| Formula | Symmetry | Theory | Result |
|---|---|---|---|
| rhombohedral Na-Pb compound NaPb | R-3m, rhombohedral | RPBE | electronic DOS in a window of about ±0.2 eV centered on the Fermi energy 0.650 states/eV per atom; Fermi-surface average of v_F 7.352 10⁵ m/s |
| rhombohedral yttrium scandium indium nitride YScIn2N4 | R-3m, rhombohedral | r²SCAN | computed band gap 2.37 eV |
| tetragonal zirconium tungsten telluride ZrWTe8 | P422, tetragonal | PBEsol | formation energy -0.30 eV per atom |
| monoclinic Nb-Pt-Ag-Al compound Nb12Pt2AgAl | P2/m, monoclinic | PBE | mean atomic volume 17.5 A^3/atom |